crystal  case  functional  remark  result
low-cristobalite SiO2 (101) facet terminated by single silanols at 4.9/nm²  C atom (in C7H9Mn; bonded to 3 H and C) of the adsorbed product of the step O-H* + Mn(EtCp)2 → O-Mn(EtCp)* + EtCpH, coverage 0.61 per nm²  r²SCAN ΔSCF on r²SCAN+rVV10 geometries  not checked against measurements; the free molecule's spin state is unsure; the product may have lower forms  C 1s BE shift from C with 4 bonded H neighbors in CH4 vapor -1.03 eV; ΔBE_initial(C 1s) vs. C bonded to 4 H in CH4(g) 0.40 eV; screening contribution to the C 1s binding energy shift with respect to C bound to 4 H atoms in gaseous CH4 -1.43 eV
(-111) face of monoclinic-phase HfO2 hydroxylated to 2.3 terminal and 2.3 bridging OH nm⁻² with 2.3 coadsorbed H2O nm⁻²  C atom (in C5HF6O2; bonded to 3 F and C; one of 2 alike) of reacted hexafluoroacetylacetone (enol) (split into C5HF6O2 (on Hf) and H (on O)), coverage 0.76 per nm²  r²SCAN ΔSCF on r²SCAN+rVV10 geometries  not checked against measurements; other products may be lower  core-level C 1s binding-energy shift relative to C bonded to 3 F and C in gaseous Hhfac, a mean over 2 such atoms -1.57 eV; initial-state part of the C 1s shift (relative to C bonded to 3 F and C in gaseous Hhfac, a mean over 2 such atoms) -0.56 eV; final-state (screening) part of the C 1s shift (relative to C bonded to 3 F and C in gaseous Hhfac, a mean over 2 such atoms) -1.01 eV